GGA-PBEsol predicts that the neutral B interstitial in Ir1 Ti3 (Fm3̄m, cubic) (32-atom cell) has an electronic DOS in a window of about ±0.4 eV centered on the Fermi energy of 1.295 states/eV per atom. MS0 predicts that the (100) surface of BeTl2SiTe4 (I-42m) (4.2 Å film) (remark: doubtful: it includes the strain energy of another functional's geometry) has a surface energy σ of 0.20 J/m2. PET-MAD-S 1.6 (machine-learned potential) gives a (112̄0)-oriented Pt1 Se1 Te1 surface (P3m1, trigonal) (3.9 Å film) a surface energy σ of 0.57 J/m2. DFT-LDA gives a (1 0 0)-oriented Cu1 In1 Pd4 surface (C2/m, monoclinic) (12.5 Å film) an electronic DOS in a window of about ±0.2 eV centered on the Fermi energy of 0.535 states/eV per atom. r2SCAN+D3(BJ) predicts that a neutral Te vacancy (site 4 of 6) in Hf1 Pt1 Te6 Zr1 (P3m1, trigonal) (36-atom cell, from the pure elements) has an E_form of 1.86 eV. GGA-PBEsol predicts that a (100)-oriented film of Ge2 Hf1 (about 8 Å thick) has a workfunction of 4.58 eV. GGA-PBEsol gives the (100) surface of D022 VPt3 (I4/mmm) (3.8 Å film) an electronic DOS in a window of about ±0.2 eV centered on the Fermi energy of 1.267 states/eV per atom, a spin polarisation in the vicinity of the Fermi level of 20.06 % and a largest local spin magnetic moment μ_spin of 0.510 Bohr magnetons. MACE-MPA-0 (machine-learned potential) gives a neutral Ga vacancy (site 3 of 3) in Ga4 Ir1 Pd3 Y2 (P4̄m2, tetragonal) (30-atom cell, from the pure elements) an E_form of 1.34 eV. mBEEF gives a Ti-on-Sc substitution in O7 Sc2 V2 (C2/m, monoclinic) (1 in 6) a net magnetic moment of the simulation cell (spin only) of 7.001 Bohr magnetons and a largest local spin magnetic moment μ_spin of 1.306 Bohr magnetons. r²SCAN gives Ag substituting for Au in La3Au3Sb4 (I-43d) (1 in 12) a substitution energy E_sub of 0.61 eV. r²SCAN gives P substituting for Se (site 2 of 2) in Pb6SSe2Te3 (P3m1) (1 in 8) a unit-cell parameter a of 4.450 Å, a unit-cell parameter c of 21.87 Å, a doped-site bond distance d_avg, averaged over the 6 nearest neighbours of 2.951 Å and a change in cell volume per atom of -0.993 %. r²SCAN predicts that a (0 1 0)-oriented Co4 Ni1 Ru1 surface (Amm2, orthorhombic) (7.5 Å film) (remark: doubtful) has a surface energy σ of 2.41 J/m2. r²SCAN gives a neutral Cu-on-Sc antisite in ScCu4P2 (P42/mnm) (28-atom cell) an electronic DOS in a window of about ±0.4 eV centered on the Fermi energy of 0.246 states/eV per atom. PET-OMAD-S (machine-learned potential) predicts that Mo9 Nb1 Ta2 (Immm, orthorhombic) has an isotropic shear modulus μ (Hill approximation) of 83.49 GPa, an E_VRH of 224.4 GPa, a highest zone-center phonon frequency of the computed cell of 251.9 cm⁻¹, a formation energy referenced to the Fm3̄m phases of NbMo₃ and TaMo₃ of -0.572 meV/atom, a νH of 0.344 and a polycrystalline longitudinal sound velocity of 5.510 km/s. GGA-PBEsol gives a (001)-oriented film of Ba2 La1 O3 (about 12 Å thick (on the ordered crystal's own axes)) a workfunction of 2.50 eV. GGA-PBEsol predicts that a neutral Ni vacancy (site 2 of 3) in Fe4 Ni3 (P1̄, triclinic) (28-atom cell) has an electronic DOS in a window of about ±0.4 eV centered on the Fermi energy of 1.043 states/eV per atom, a spin polarisation in the vicinity of the Fermi level of -23.68 %, a net magnetic moment of the simulation cell (spin only) of 46.71 Bohr magnetons and a largest local spin magnetic moment μ_spin of 2.570 Bohr magnetons. DFT-LDA gives CsRbNbVN4 (F-43m) an effective mass of electrons of 0.29 m0. vdW-DF3-opt1 predicts that a Nb-on-Ti substitution (site 2 of 2) in N2 P1 Sn1 Ti4 (P6̄m2, hexagonal) (1 in 16) has an electronic DOS in a window of about ±0.4 eV centered on the Fermi energy of 0.530 states/eV per atom. DFT-LDA predicts that Ag2 Ca1 S2 (P3̄m1, trigonal) (remark: without LO-TO splitting) has a top zone-centre optical mode of 268 cm⁻¹. GGA-PBEsol predicts that perovskite SrHfS₃ has a volume of 22.6 A^3/atom. HSEsol gives the (11-20) surface of CdHg2ZnS4 (P3m1) (4.0 Å film) a calculated E_gap of 2.76 eV. r²SCAN predicts that Ba1 In1 Pt4 (F4̄3m, cubic) (remark: doubtful) has an electronic DOS in a window of about ±0.4 eV centered on the Fermi energy of 0.333 states/eV per atom. vdW-DF3-opt2 predicts that a (0 1 0)-oriented Ag2 Au1 Pt1 surface (C2/m, monoclinic) (8.5 Å film) (remark: doubtful: it includes the strain energy of another functional's geometry) has a surface energy σ of 1.46 J/m2. r²SCAN predicts that a (112̄0)-oriented Co2 Ni1 Ru1 surface (P6̄m2, hexagonal) (5.1 Å film) has a ⟨dNN⟩ of 2.418 Å, a film thickness measured between the outermost atomic centers of 3.916 Å and a minimum interatomic distance of 2.378 Å.